Computed values

| Compound | Symmetry | System | Functional | Remark | Result |
|---|---|---|---|---|---|
| Co$_{2}$Nb$_{2}$NiSi$_{3}$Ti(101) slab | Pnma, No. 62 | no spin | DFT (r2SCAN) | - | work function 4.0 eV |
| O$_{6}$TiTl$_{8}$(3$\bar{2}$$\bar{1}$2) slab | R$\bar{3}$, No. 148 | - | r2SCAN+rVV10 | perhaps lowered by a distortion | γ$_{surf}$ 0.3 J/m² |
| GeTe$_{4}$Ti | Cmc2$_{1}$, No. 36 | - | r2SCAN+rVV10 | - | D$_{calc}$ 6.15 g/cm3; formation energy with respect to competing phases 9 meV per atom; cohesive energy (E$_{coh}$) 3.58 eV/atom |
| Ca2Sn3GeP4 | R-3m | - | r2SCAN, from the elastic constants | - | polycrystalline longitudinal sound velocity 4.73 km/s; polycrystalline transverse sound velocity 2.89 km/s; Debye temperature θ$_{D}$ calculated from elastic constants 321 K |
| Al$_{2}$CaO$_{6}$Th | Pmma, No. 51 | - | DFT (r2SCAN) | - | total magnetic moment per atom 0.0 μB per atom |
| HfMg$_{2}$O$_{6}$Ti | R3, No. 146 | - | r2SCAN+U | - | bulk elastic modulus 180 GPa |
| BeCa$_{7}$O$_{12}$V$_{4}$ | P3m1, No. 156 | - | hybrid DFT (HSE06) | - | largest atomic magnetic moment 2.19 μ_B; net magnetization 0.00 T; energy gain of the FM state over the most stable alternative spin configuration -118 meV per magnetic atom |
| KP$_{3}$Pa$_{2}$ | P$\bar{3}$m1, No. 164 | - | DFT (r2SCAN) | - | formation energy from the elements -1.2 eV/atom |
| NiPtTe$_{2}$ | R3m, No. 160 | - | r2SCAN+rVV10 | - | total magnetic moment per atom 0.0 μB per atom |
| As$_{7}$Hg$_{7}$MoP$_{6}$ | R3, No. 146 | - | DFT (r2SCAN) | - | formation energy from the elements 0.1 eV/atom |
| Ag$_{2}$CsO$_{4}$V | I$\bar{4}$2d, No. 122 | - | r2SCAN+rVV10 | - | V/N 16 Å³/atom |
| Cs$_{10}$SeSi$_{4}$Te$_{2}$ | Cm, No. 8 | - | r2SCAN+rVV10 | - | bulk elastic modulus 12 GPa |